[Sc(C₃H₂O₄)₂(H₂O)₂]⁻(aq), octahedral, singlet, ligand bound by 4 carboxyl O; ligand, in any protonation state: malonate
functional: B3LYP-D4/C-PCM with 12 explicit outer waters
average distance from scandium to the coordinated carboxyl oxygen: 2.091 Å
mean bond length ⟨Sc–O_w⟩: 2.147 Å
n_HB donated to outer-shell waters: 4
number of hydrogen bonds accepted from outer-sphere water molecules: 8